Calculated properties

* Sb<sub>4</sub>S<sub>3</sub>Te<sub>3</sub> (#2): GGA-PBEsol lattice constant a 4.066 Å, lattice constant b 6.886 Å, lattice constant c 10.02 Å
* ZrMoTe<sub>8</sub> (#89): GGA-PBE lattice constant a 6.586 Å, lattice constant c 7.039 Å
* Hf<sub>4</sub>ZrN<sub>5</sub> (#139), O<sub>N</sub> (next to 2 Hf and 4 Zr), with 20% oxygen: r²SCAN lattice constant a 3.197 Å, lattice constant c 22.64 Å, mean distance from the doped site to its 6 nearest neighbours 2.275 Å, change in volume per atom -0.206 %
* BiSb<sub>3</sub>Te<sub>6</sub> (#8): PBE+D3(BJ) lattice constant a 7.445 Å, lattice constant b 4.305 Å, lattice constant c 20.12 Å
* MgCdPI (P3m1), As substituting for P, under -1% of biaxial strain in the (0001) plane (on the ordered crystal's own axes), 1 in 9: GGA-PBE lattice constant a 4.302 Å, mean distance from the doped site to its 4 nearest neighbours 2.565 Å
* Mo<sub>2</sub>CuNiAl<sub>8</sub> (#123), Sn<sub>Al</sub>, 1 of 16 replaced: GGA-PBEsol lattice constant a 6.138 Å, lattice constant c 5.539 Å, mean distance from the doped site to its 10 nearest neighbours 2.879 Å, change in volume per atom 1.454 %
* BN, Ge substituting for N in a sheet, 1 in 16: GGA-PBEsol lattice constant a 2.511 Å, height between the outermost atoms 1.909 Å, mean distance from the doped site to its 3 nearest neighbours 2.002 Å, change in area per atom 0.592 %
* RbCuHfN<sub>2</sub> (#115): GGA-PBE lattice constant a 3.776 Å, lattice constant c 6.608 Å
* W<sub>4</sub>Se<sub>7</sub>S, free-standing 2D crystal: GGA-PBEsol lattice constant a 6.511 Å, height between the outermost atoms 3.393 Å
* FeAlO3 (R32): GGA-PBEsol lattice constant a 4.885 Å, lattice constant c 13.31 Å
* HfTiO<sub>4</sub> (#51): GGA-PBE lattice constant a 3.920 Å, lattice constant b 3.904 Å, lattice constant c 10.14 Å, density 6.214 g/cm³, mean distance to the nearest neighbour 1.996 Å, shortest distance between two atoms 1.956 Å; vs experimental value: HfTiO4 (Pbcn): density = 7.21 g/cm³
* InGaNAs (#160): GGA-PBEsol lattice constant a 3.616 Å, lattice constant c 19.81 Å, density 6.075 g/cm³, mean distance to the nearest neighbour 2.238 Å, shortest distance between two atoms 2.137 Å